Computed values

crystal & space group & system & method & remark & result \\
\hline
ordered Ga0.75Al0.25P & P-43m, No. 215 & interstitial Ar atom, chemically ordered alloy, growth conditions giving the lowest formation energy, Δμ(Ar) = 0 eV with respect to elemental Ar & r2SCAN with HSE06 band edges & a lower state may be missing; not checked against measurements & E_f(q = +2, EF = E_VBM) 4.53 eV; E_f(q = +1, EF = E_VBM) 5.43 eV; E_f(q = 0, EF = E_VBM) 5.78 eV; formation energy ΔEf with the Fermi level at the center of the bandgap 5.78 eV \\
ordered ZnSe0.25S0.75 & P-43m, No. 215 & Sr substituting for Zn, chemically ordered alloy, growth conditions giving the lowest formation energy, Δμ(Sr) = -4.72 eV, Δμ(Zn) = -1.7 eV with respect to elemental Sr and Zn & r2SCAN with HSE06 band edges & not converged with the cell's size; not checked against measurements & E_f(q = +2, EF = E_VBM) 2.39 eV; E_f(q = 0, EF = E_VBM) 1.87 eV; E_f(q = -1, EF = E_VBM) 5.79 eV; formation energy ΔEf with the Fermi level at the center of the bandgap 1.87 eV \\
ordered Mg0.5Zn0.5O & Pmc2_1, No. 26 & Ir substituting for Mg, ordered compound, μi set to the pure elements & HSE06 hybrid DFT & a hybrid suits this metal reservoir poorly; not checked against measurements & E_f(q = -1, EF = E_VBM) 11.67 eV \\
InAlP2 & P-4m2 & Ta on In's site, in the growth that favours it most, with chemical potentials relative to the elements of -1.85 eV for Ta and -0.55 eV for In & r2SCAN with HSE06 band edges & the defect may not keep this charge in a larger cell; not checked against measurements & E_f(q = -2, EF = E_VBM) 8.02 eV \\
silicon carbodiimide nitride & Aea2, No. 41 & Pb substituting for C, Δμ_Pb = 0 eV, Δμ_C = 0 eV, relative to the elemental phases & r2SCAN with HSE06 band edges & the host itself is unstable; the chemical potentials are unsure; not converged with the cell's size; an unsure finite-size correction; not checked against measurements & E_f(q = -3, EF = E_VBM) 16.86 eV \\
PbZrO3 & Pbam & interstitial Ru, with the pure elements as reservoirs & HSE06 hybrid DFT & a lower state may be missing; a hybrid suits this metal reservoir poorly; not checked against measurements & E_f(q = 0, EF = E_VBM) 2.75 eV; E_f(q = -2, EF = E_VBM) 9.29 eV; E_f(q = -4, EF = E_VBM) 16.69 eV \\
baddeleyite-type hafnium oxide & - & As substituting for O, Wyckoff position 4e, coordinated by 3 Hf and 1 O at 2.19 Å on average, chemical potentials chosen to minimize the formation energy, μ_As = -0.22 eV and μ_O = -4.67 eV referenced to the elements & r2SCAN with HSE06 band edges & not checked against measurements & E_f(q = -2, EF = E_VBM) 14.12 eV \\
yttrium aluminum garnet (YAG) & - & Fe substituting for Al, Wyckoff position 24d, 4-fold coordinated by O, mean distance 1.77 Å, chemical potentials at the lowest formation energy: Δμ(Fe) = 0 eV, Δμ(Al) = -4.1 eV (referenced to the elements) & r2SCAN with HSE06 band edges & not checked against measurements & E_f(q = +3, EF = E_VBM) -2.56 eV; E_f(q = +2, EF = E_VBM) -2.23 eV; E_f(q = +1, EF = E_VBM) -1.30 eV; E_f(q = 0, EF = E_VBM) 0.22 eV; E_f(q = -1, EF = E_VBM) 4.68 eV; E_f(q = -2, EF = E_VBM) 10.65 eV \\
PZT 50/50 & R3m, No. 160 & N substituting for O, using pure-element chemical potentials, for the 9b site bonded to 1 Zr, 1 Ti and 1 Pb with bonds averaging 2.19 Å & HSE06 hybrid DFT & not checked against measurements & E_f(q = +4, EF = E_VBM) -0.50 eV \\
sphalerite (zinc sulfide) & - & interstitial Ti atom, dopant-favourable growth limit, μ_Ti − μ_Ti(elemental) = -1.35 eV & r2SCAN with HSE06 band edges & a lower state may be missing; an unsure finite-size correction; not checked against measurements & E_f(q = +4, EF = E_VBM) -1.42 eV; E_f(q = +3, EF = E_VBM) -1.06 eV \\
BiSbTe3 & P2/m & interstitial Mg, an ordered alloy, in the growth that favours it most, with chemical potentials relative to the elements of -1.83 eV for Mg & r2SCAN+rVV10 with HSE06 band edges + a hydrogenic model with r2SCAN's band mass & an unsure finite-size correction; a lower state may be missing; not checked against measurements & E_f(q = +1, EF = E_VBM) 0.91 eV; E_f(q = 0, EF = E_VBM) 1.51 eV \\
ordered Mg0.75Cd0.25Te & P-43m, No. 215 & Co substituting for Mg, chemically ordered alloy, growth conditions giving the lowest formation energy, Δμ(Co) = 0 eV, Δμ(Mg) = -1.75 eV with respect to elemental Co and Mg & r2SCAN+rVV10 with HSE06 band edges & the defect may not keep this charge in a larger cell; not checked against measurements & E_f(q = +2, EF = E_VBM) 0.95 eV \\
luzonite Ga0.75Al0.25As & - & Fe substituting for Al, chemically ordered alloy, growth conditions giving the lowest formation energy, Δμ(Fe) = 0 eV, Δμ(Al) = -1.03 eV with respect to elemental Fe and Al & r2SCAN with HSE06 band edges & the defect may not keep this charge in a larger cell; not checked against measurements & E_f(q = +2, EF = E_VBM) 1.89 eV \\